Calculated properties

L12 AuPd$_{3}$ by r2SCAN → bulk modulus 174 GPa
Pd$_{2}$CoSe$_{2}$ (space group Ibam) by r2SCAN → bulk modulus 109 GPa
CoYbC$_{2}$ (space group Amm2) by r2SCAN → bulk modulus 154 GPa
CsY(SeO3)Cl2 (space group P21/c) by r2SCAN+rVV10 → bulk modulus 27 GPa
NiMg$_{2}$Ge$_{2}$ (space group C2/m) by r2SCAN → bulk modulus 85 GPa
CaLaMg2Ag4 (space group R-3m) by r2SCAN → bulk modulus 55 GPa
ScHfAl4 (space group F-43m) by r2SCAN → bulk modulus 112 GPa
CuBiBaSe$_{3}$ (space group P2$_{1}$/m) by r2SCAN+rVV10 → bulk modulus 46 GPa